DFT results

HSE06 on r2SCAN+rVV10 geometries predicts that Nb in place of Hf at the 180° domain wall on (010) in polar orthorhombic (Pca21) HfO2 (with the tetragonal pattern reversed and the polar layers in register, which is locally Pbca, charge +1, defect at (0, 0, 0) of the non-polar parent's cell, one defect per 53 Å² of wall, wall moving with oxygen crossing the cation plane) (remark: not checked against measurements) has a barrier for the same area of wall without the defect of 0.930 eV.
PBEsol gives La/Mo co-doped tetragonal ZrO2 (P42/nmc) with 6.25% La and 3.12% Mo on the cation sites (stress-free, one quasi-random Zr29La2MoO64 cell) (remark: not checked against measurements) a shortest edge of the pseudocubic cell of 5.111 Å, a middle edge of the pseudocubic cell of 5.111 Å and a longest edge of the pseudocubic cell of 5.203 Å.
RPBE ΔSCF on r2SCAN+rVV10 geometries gives a C atom (bonded to O and W, and to 2 Si and Ti of the surface; one of 2 alike) of intact adsorbed W(CO)6 on bare C54-TiSi2(001) (coverage 0.64 per nm²) (remark: its lab check passed, but had no case like this; the thin slab distorts; the surface is metastable, as it has a lower form; at best metastable, as a reacted form is lower) a core-level C 1s binding energy (from the Fermi level, calibrated to one measured line) of 284.14 eV.
PBE0-D3(BJ)//ωB97X-D3(BJ) gives gaseous BCl3(NMe3) (name: trichloro(trimethylamine)boron) (remark: not checked against measurements; the ion is at best metastable) an anion vertical detachment energy (the anion is in loosely held pieces) of 1.96 eV.
PBEsol on rescaled r2SCAN geometries gives an unsupported 3.07-nm-thick nanosheet with (111) faces, made of cubic CoSi2 [Fm-3m] (30 atomic layers, both faces Si-terminated and cut 0.77 Å above the next Co layer, with 8.2 F atoms/nm² adsorbed in an ordered layer on the top face) (remark: not checked against measurements) an adsorption energy per F atom (against ½ F2, negative if bound, without zero-point energy) of -3.88 eV.
scalar-relativistic LDA predicts that the boron–titanium neutral-atom pair in isolation (lowest electronic state found, relative to the separate atoms) (remark: not checked against measurements) has an interaction energy (0.1 Å apart) of 8153.9 eV, an interaction energy (0.125 Å apart) of 5731.2 eV, an interaction energy (0.15 Å apart) of 4235.5 eV, an interaction energy (0.2 Å apart) of 2515.3 eV, an interaction energy (0.25 Å apart) of 1586.6 eV and an interaction energy (0.3 Å apart) of 1046.1 eV.
B2GP-PLYP-D3(BJ)//ωB97X-D3(BJ) predicts that the gas-phase dissociative electron attachment e⁻ + SiF(OEt) → SiF + OEt⁻ (remark: not checked against measurements) has a thermochemical threshold energy at 0 K of 3.35 eV.
ωB97M-V/SMD//B3LYP-D4 gives the aqueous oxidation of the Si-Si bond of SiH2F-SiH3 (a cluster model of silicon) by H2O2 (3 further explicit waters, etchant at 1 mol/L, multistep oxidation) (remark: this method missed its lab check) a Gibbs energy of the reactant complex relative to the separated reactants (25 °C) of 22.9 kJ/mol, a Gibbs energy of the first transition state relative to the separated reactants (Si-O forms and 2 H transfers, 25 °C) of 50.2 kJ/mol, a Gibbs energy of the intermediate relative to the separated reactants (adduct, 25 °C) of 40.7 kJ/mol, a Gibbs energy of the second transition state relative to the separated reactants (2 Si-O bonds form, Si-Si breaks, O-O breaks and 2 H transfers, 25 °C) of 92.5 kJ/mol and a Gibbs energy of the product complex relative to the separated reactants (25 °C) of -510.8 kJ/mol.
HSE06+rVV10 on r2SCAN+rVV10 geometries predicts that Ir single atom on defective free-standing 1H-MoS2 monolayer with a seven-atom vacancy (1 Mo + its 6 S neighbours) (where it lands, in a periodic sheet of 74 atoms) has a highest filled level relative to the vacuum (on the atom's side) of -6.10 eV and a lowest empty level relative to the vacuum (on the atom's side) of -5.59 eV.
HSE06 on r2SCAN+rVV10 geometries gives Fm3̄m GaN with oxygen on 6.25% of its anion sites and charge-compensating vacancies on 2.08% of its cation sites (stress-free, Ga47N45O3 cell) (remark: not checked against measurements) a highest filled level relative to the wurtzite phase's (aligned at the anions) of -0.33 eV and a lowest empty level relative to the wurtzite phase's (aligned at the anions) of -1.06 eV.
RPBE on r2SCAN geometries gives slip by 1/2[1-10] on (111) in Al [Fm-3m] (remark: not checked against measurements) a unstable stacking fault energy (also relaxed sideways) of 154 mJ/m².
ωB97M-V/SMD//B3LYP-D4 gives rupture of the silicon–oxygen bond of the low-k organosilicate model compound Si(CH3)(OH)2-OSiH3 by the F⁻ anion in an aqueous medium (3 further explicit waters, etchant at 1 mol/L, associative path) (remark: this method missed its lab check) a Gibbs energy barrier at 25 °C (largest rise from the reactants or any minimum reached first) of 64.0 kJ/mol, a log10 of the Eyring rate per bond in s⁻¹ (25 °C, 1 mol/L of etchant) of 1.6 and a log10 of the second-order Eyring rate constant per bond in L mol⁻¹ s⁻¹ (25 °C, dilute limit) of 1.6.
LAK predicts that L12 TiIr3 (r2SCAN structure) has a ballistic conductance per area (across the (001) plane) of 0.916 ×10¹⁵ S/m², a ballistic conductance per area (across the (110) plane) of 0.870 ×10¹⁵ S/m² and a ballistic conductance per area (across the (111) plane) of 0.886 ×10¹⁵ S/m².
PBE0-D3(BJ)//ωB97X-D3(BJ) gives the gas-phase dissociation CuH2 → CuH + H (remark: not checked against measurements; the double hybrid and the other functionals disagree) a bond dissociation energy at 0 K of 1.32 eV.
r2SCAN+rVV10 gives HNEtMe adsorbed on Si0.5Ge0.5(100)-(2×1), with one H on each dimer atom (coverage 0.82 per nm², intact) (remark: one random arrangement of the alloy) a shortest nonbonded distance from adsorbate H to surface H of 2.15 Å.
ωB97X-D3(BJ) gives gaseous InH2(NMe3)⁻ (singlet, anion of: dihydrido(trimethylamine)indium) a Hirshfeld charge on the In atom of -0.38 e, a Hirshfeld charge on each lone H on the central In of -0.28 e and a Hirshfeld charge on the trimethylamine ligand of -0.06 e.
DD-RSH-CAM predicts that substitutional indium on the magnesium site (In_Mg) in normal spinel MgAl2O4 (remark: this method missed its lab check on levels) has a zero phonon line (hole capture at charge 0) of 7.37 eV, a relaxation energy (hole capture at charge 0) of 1.24 eV, a mean phonon energy (hole capture at charge 0) of 91 meV, a lower bound on the Huang Rhys factor (hole capture at charge 0) of 13.6, a classical barrier to nonradiative capture (hole capture at charge 0) of 7.62 eV and an emission peak if radiative (hole capture at charge 0) of 6.14 eV.
r2SCAN+rVV10 gives a polar o-phase (Pca21) ZrO2 (001) film with 2 layers of metal ions and vacuum on both sides (polar axis c, with 1 × (F⁻ added on the positive face and O replaced by F on the negative face) per 27 Å² cell, faces named by its polarization as cut) (remark: not checked against measurements; the film left that phase as it relaxed, and what it became depends on the search) a mean bond length of O bound to 4 cations (at the polarization's positive face) of 2.21 Å and a mean Bader charge of O bound to 4 cations (at the polarization's positive face) of -1.35 e.
r2SCAN+rVV10 predicts that the antipolar Pbca phase of Hf0.5Zr0.5O2 with 3.12% cation-site Al and 1.56% anion-site F substitution (stress-free, one quasi-random Zr16Hf15AlO63F cell) has an effective coordination number of O of 3.4, a mean bond length of O of 2.131 Å, an effective coordination number of F of 2.7 and a mean bond length of F of 2.235 Å.
r2SCAN predicts that an In atom (neighbours O at 2.09, 2.14, 2.15, 2.24 and 2.27 Å; nearest metal Zn at 2.83 Å; 2.19 Å from the defect) at an O vacancy (charge +1; the missing O was bonded to 1 In, 1 Ga and 2 Zn; nearest metals Zn at 1.8 Å, Ga at 1.9 Å, In at 2.2 Å, Zn at 2.4 Å and In at 3.4 Å) in amorphous In-Ga-Zn oxide (In:Ga:Zn = 1:1:2) (remark: a learned potential made the glass; it may ionize in a larger cell; this form is never the stable one in HSE06) has a net s spin on the atom (in its PAW sphere) of 0.007 electrons, a net p spin on the atom (in its PAW sphere) of 0.010 electrons and a net d spin on the atom (in its PAW sphere) of 0.007 electrons.
r2SCAN+rVV10 gives a superlattice of alternating (111) layers of perovskite SrTiO3 and SrHfO3 (3 and 1 cation planes in turn, stress-free, space group P-1, pseudocubic axes a ≤ b ≤ c) (remark: not checked against measurements) a lattice constant a of 3.930 Å, a lattice constant b of 3.933 Å, a lattice constant c of 3.967 Å, a volume per formula unit of 61.32 Å³, a mean bond angle at the anions that join octahedra of 168.9 degrees and a largest deviation of a cell angle from 90° of 0.2 degrees.
harmonic transition-state theory on rev-vdW-DF2 predicts that CNH2* → NH2* + C* on Ru/Si-terminated RuSi(110) (CsCl structure) (remark: this method missed its lab check on barriers; the surface itself rearranges) has a log10 of the forward rate constant in s⁻¹ (200 °C) of -0.9, a log10 of the forward rate constant in s⁻¹ (300 °C) of 1.6 and a log10 of the forward rate constant in s⁻¹ (400 °C) of 3.4.
CCSD(T)//ωB97X-D3(BJ) predicts that the gas-phase dissociative ionization e⁻ + GaH2(OEt) → GaH2 + OEt⁺ (rearranged) + 2 e⁻ (remark: not checked against measurements) has a thermochemical threshold energy at 0 K of 10.45 eV.
r2SCAN+rVV10 predicts that initially bare NiAl(110), after adsorbing 13.0 S per nm² (0.92 nm² cell) (remark: a rebuilt layer, which a real surface needn't reach) has a number of broken back bonds in the cell of 30.
r2SCAN+rVV10 predicts that the reaction PH3(g) + H* → PH2* + H2(g) (exchange with a surface group; the two bonds swap partners) at a surface Si atom that is rebonded to a step on stepped H-covered Si(001)-(2×1) with SB steps of the rebonded type (4.73 nm² cell) has a P-Si distance at the transition state (a bond that the reaction forms) of 2.33 Å, a H-H distance at the transition state (a bond that the reaction forms) of 1.25 Å, a P-H distance at the transition state (a bond that the reaction breaks) of 1.54 Å, a Si-H distance at the transition state (a bond that the reaction breaks) of 1.79 Å and a lower bound on the transition state's imaginary frequency of 1373 cm-1.
ωB97M-V//ωB97X-D3(BJ) predicts that ZrO⁻ formation by electron attachment to gas-phase ZrOBr with loss of a neutral bromine atom (remark: not checked against measurements) has a thermochemical threshold energy at 0 K of 2.97 eV.
B3LYP-D4/C-PCM predicts that the second intermediate in the aqueous cleavage of the Si-O bond of Si(OSiH3)2F-OSiH3 (a cluster model of SiO2) by water (helped by ethylenediamine) (3 further explicit waters, etchant at 1 mol/L, associative path; at this point: adduct) has a Si-O distance (bond to the leaving group) of 1.800 Å.
binary-encounter-Bethe (BEB) theory on Hartree-Fock orbitals with an ωB97M-V threshold predicts that gaseous SiHMe(OEt)2 (name: diethoxy(methyl)silane (DEMS)) (remark: not checked against measurements) has an electron-impact ionization rate coefficient (Maxwellian electrons, kT = 2 eV) of 2.2e-16 m³/s, an electron-impact ionization rate coefficient (Maxwellian electrons, kT = 3 eV) of 2.3e-15 m³/s, an electron-impact ionization rate coefficient (Maxwellian electrons, kT = 5 eV) of 1.9e-14 m³/s and an electron-impact ionization rate coefficient (Maxwellian electrons, kT = 10 eV) of 1.1e-13 m³/s.
HSE06 on r2SCAN geometries predicts that an O atom (bonded to 3 In and 1 Zn; to 3 In and 2 Zn without the defect; 2.82 Å from the defect) at interstitial H (charge -1; as a hydroxyl; nearest metals Zn at 2.4 Å, Zn at 2.5 Å, Zn at 2.5 Å, Zn at 2.5 Å and Zn at 2.6 Å) in amorphous InZnO_x (In/Zn = 1/5) (remark: such values missed their lab check; a learned potential made the glass; it may ionize in a larger cell; metals trap two of the electrons, and in HSE06 such forms are almost never as stable as charge +1) has a quadrupole coupling C_Q of ¹⁷O of -1.80 MHz.
PBE0-D3(BJ)//ωB97X-D3(BJ) predicts that gaseous TaCl4(NH2) (name: amidotetrachlorotantalum) (remark: not checked against measurements) has a vertical ionization energy of 10.41 eV, an adiabatic ionization energy of 9.37 eV, a vertical electron affinity of 1.90 eV, an adiabatic electron affinity of 2.12 eV and an anion vertical detachment energy of 2.41 eV.
ωB97M-V//ωB97X-D3(BJ) predicts that gaseous CoCp(N2) (name: (cyclopentadienyl)(dinitrogen)cobalt) (remark: spin-contaminated) has a Co 3d share of the extra electron's orbital in the relaxed anion of 84 %, a N 2p share of the extra electron's orbital in the relaxed anion of 10 % and a root-mean-square radius of the extra electron's orbital in the relaxed anion of 1.2 Å.
PBEsol on HSE06 geometries predicts that a vacant aluminum site (Vac_Al) in α-Al2O3 (charge -1, spin 1, about C1 symmetry, nucleus: O with 3 Al at 1.87 to 1.94 Å, with the most spin, mean of 2 alike) has an isotropic ¹⁷O hyperfine coupling a of -14.0 MHz, an axial ¹⁷O hyperfine coupling b (A∥ = a + 2b) of -44.2 MHz, a quadrupole coupling eQVzz/h of ¹⁷O of -8.34 MHz and a net spin on the atom (in its Voronoi cell) of 0.574 electrons.